DFT results

[rev-vdW-DF2] parallel-stacked MoSe2-on-WSe2 heterobilayer in the AbA CaC configuration, site letters run upward, anions uppercase, layers constrained to equal in-plane lattice constants, doped between two symmetric gate electrodes, Fermi statistics at 300 K, nuclei fixed (remark: not checked against measurements): relative electronic free energy at an electron concentration of 3×10¹³ cm⁻² (AbA BcB stacking as reference) = 0.39 meV per unit cell